Simulation summary

## the reaction CH3CH(CH3)OH* → CH3C(CH3)OH* + H* on Ru(0001) precovered with 2.9 PF3 per nm², 1.02 nm² cell
harmonic transition-state theory on rev-vdW-DF2 results
remark: this method missed its lab check on clean surfaces' barriers; any barrier to entering the layer is left out; may be too fast, as any rise to the separated fragments isn't counted
log₁₀ of the reaction probability per gas-surface collision at 300 °C, without blocking by the layer: -1.4

## step HCOOH* → HCOO* + H* on hfac-precovered Rh(111) (1.3 hfac/nm²), 1.57 nm² cell, hfac: hexafluoroacetylacetonate
harmonic transition-state theory on rev-vdW-DF2 results
remark: this method missed its lab check on clean surfaces' barriers; any barrier to entering the layer is left out
log₁₀ of the reaction probability per gas-surface collision at 300 °C, without blocking by the layer: -0.1

## reaction Ti(CH3)2Cp2* → Ti(CH3)2(Cp)* + (Cp)* on Si-terminated C54-TiSi2(111) precovered with 5.5 I per nm², surface cell area 1.82 nm²
harmonic transition-state theory on RPBE//rev-vdW-DF2 results
remark: DFT didn't follow the whole path; may be too fast, as any rise to the separated fragments isn't counted
log₁₀ of the reaction probability per gas-surface collision at 300 °C, without blocking by the layer: -27.0

## NbF$_5$* scission to NbF$_4$* + F* on Si-terminated NbSi$_2$ (10$\bar{1}$2) precovered by 13.7 F nm⁻², surface cell area 1.53 nm²
harmonic transition-state theory on rev-vdW-DF2 results
remark: this method missed its lab check on clean surfaces' barriers; the surface itself rearranges; the layer rearranges into a higher form than its reference, and a lower one may exist; may include a further rebuilding of the surface; no saddle, and the path may rise further; may be too fast, as any rise to the separated fragments isn't counted
log₁₀ of the reaction probability per gas-surface collision at 300 °C, without blocking by the layer: -27.1

## reaction CO* → C* + O* on Si-terminated Mo3Si(110) precovered with 3.0 CO per nm², surface cell area 1.35 nm²
harmonic transition-state theory on optB88-vdW//rev-vdW-DF2 results
remark: the same calculation in rev-vdW-DF2 missed its lab check on clean surfaces' barriers; any barrier to entering the layer is left out
log₁₀ of the reaction probability per gas-surface collision at 300 °C, without blocking by the layer: -6.2

## reaction Si$_2$H$_6$* → SiH$_3$SiH$_2$* + H* on Si-terminated tetragonal MoSi$_2$(112) precovered with 9.7 CO per nm², surface cell area 1.24 nm²
harmonic transition-state theory on optB88-vdW//rev-vdW-DF2 results
remark: the same calculation in rev-vdW-DF2 missed its lab check on clean surfaces' barriers; the layer has a lower arrangement that the search missed; the surface itself rearranges; the layer rearranges into a higher form than its reference, and a lower one may exist; may include a further rebuilding of the surface; a lower path may have been missed; any barrier to entering the layer is left out
log₁₀ of the reaction probability per gas-surface collision at 300 °C, without blocking by the layer: -21.5

## the reaction CH3CH2OH* → CH3CH2O* + H* on Mo(110) precovered with 1.1 PhMe per nm², 1.75 nm² cell
harmonic transition-state theory on RPBE//rev-vdW-DF2 results
remark: any barrier to entering the layer is left out
log₁₀ of the reaction probability per gas-surface collision at 300 °C, without blocking by the layer: -4.8

## surface reaction SiH$_3$N(CH$_3$)$_2$* → SiH$_2$N(CH$_3$)$_2$* + H* over NiSi(111) (Ni/Si termination) at an iPr-dad coverage of 0.6 per nm², 1.54 nm² cell, iPr-dad: 1,4-diisopropyl-1,4-diazabutadiene
harmonic transition-state theory on RPBE//rev-vdW-DF2 results
remark: may be too fast, as any rise to the separated fragments isn't counted
log₁₀ of the reaction probability per gas-surface collision at 300 °C, without blocking by the layer: -7.0

## reaction RuCp2* → Ru(Cp)* + (Cp)* on Al-terminated RuAl(100) precovered with 22.3 Ru per nm², surface cell area 1.61 nm²
harmonic transition-state theory on rev-vdW-DF2 results
remark: this method missed its lab check on clean surfaces' barriers; the program warned about an electronic state; the search may have missed a lower arrangement of the layer; may be too fast, as any rise to the separated fragments isn't counted
reactive sticking coefficient at 300 °C (log10): 0.0

## CH$_3$OH(ads) → CH$_2$OH(ads) + H(ads) on Ir(111) at a CO precoverage of 3.9 nm⁻², surface cell area 1.03 nm²
harmonic transition-state theory on rev-vdW-DF2 results
remark: this method missed its lab check on clean surfaces' barriers; any barrier to entering the layer is left out
log₁₀ of the reaction probability per gas-surface collision at 300 °C, without blocking by the layer: -6.0

## reaction SiH3N(CH3)2* → SiH2N(CH3)2* + H* on Si-terminated PtSi(011) (axes b < a < c) precovered with 3.8 PF3 per nm², surface cell area 1.58 nm²
harmonic transition-state theory on r2SCAN+rVV10//rev-vdW-DF2 results
remark: the same calculation in rev-vdW-DF2 missed its lab check on clean surfaces' barriers; counts from the reactant's rearranged layer; any barrier to entering the layer is left out; may be too fast, as any rise to the separated fragments isn't counted
log₁₀ of the reaction probability per gas-surface collision at 300 °C, without blocking by the layer: -0.2

## surface reaction SiH$_3$N(CH$_3$)$_2$* → SiH$_2$N(CH$_3$)$_2$* + H* on silicon-terminated CoSi$_2$(111) precovered with 1.8 PF$_3$/nm², surface cell area 1.12 nm²
harmonic transition-state theory on r2SCAN+rVV10//rev-vdW-DF2 results
remark: the same calculation in rev-vdW-DF2 missed its lab check on clean surfaces' barriers; any barrier to entering the layer is left out; may be too fast, as any rise to the separated fragments isn't counted
log₁₀ of the reaction probability per gas-surface collision at 300 °C, without blocking by the layer: -0.9

## the reaction AlCl3* → AlCl2* + Cl* on Al-terminated Al3Ti(110) precovered with 8.6 Br per nm², 1.4 nm² cell
harmonic transition-state theory on r2SCAN+rVV10//rev-vdW-DF2 results
remark: the same calculation in rev-vdW-DF2 missed its lab check on clean surfaces' barriers; the layer has a lower arrangement that the search missed; the surface itself rearranges; the layer rearranges into a higher form than its reference, and a lower one may exist; may include a further rebuilding of the surface; only an estimate, as no saddle converged; may be too fast, as any rise to the separated fragments isn't counted
log₁₀ of the reaction probability per gas-surface collision at 300 °C, without blocking by the layer: -9.2

## surface reaction SiH$_2$Cl$_2$* → SiHCl$_2$* + H* over CoSi(100) (Co/Si termination) at a Me-amd coverage of 3.2 per nm², 1.56 nm² cell, Me-amd: N,N'-dimethylacetamidinate
harmonic transition-state theory on RPBE//rev-vdW-DF2 results
remark: the layer has a lower arrangement that the search missed; any barrier to entering the layer is left out; only an estimate, as no saddle converged
log₁₀ of the reaction probability per gas-surface collision at 300 °C, without blocking by the layer: -17.1

## reaction SiH$_2$I$_2$* → SiH$_2$I* + I* on Si-terminated tetragonal WSi$_2$(112) precovered with 9.6 CO per nm², surface cell area 1.24 nm²
harmonic transition-state theory on optB88-vdW//rev-vdW-DF2 results
remark: the same calculation in rev-vdW-DF2 missed its lab check on clean surfaces' barriers; the layer has a lower arrangement that the search missed; the barrier may be too high, as the path starts above the reactants' lowest state; the surface itself rearranges; counts from the reactant's rearranged layer; the top may be too high, as its layer is in a higher form than the reactant's; the search may have missed a lower arrangement of the layer; may include a further rebuilding of the surface; the layer is metastable; only an estimate, as no saddle converged
log₁₀ of the reaction probability per gas-surface collision at 300 °C, without blocking by the layer: -12.7

## step Cu(acac)2* → Cu(acac)* + acac* on the (001) face of θ-CuAl$_2$ with Al termination, precovered by 5.5 C$_2$H$_5$ adsorbates per nm², 1.83 nm² cell, acac: acetylacetonate
harmonic transition-state theory on RPBE//rev-vdW-DF2 results
remark: the surface itself rearranges; the layer rearranges into a higher form than its reference, and a lower one may exist; any barrier to entering the layer is left out; may be too fast, as any rise to the separated fragments isn't counted
log₁₀ of the reaction probability per gas-surface collision at 300 °C, without blocking by the layer: -44.1